According to HSE06 hybrid DFT, MgRhPdZn [F$\bar{4}$3m] has a calculated VBM–CBM gap of 0.0 eV.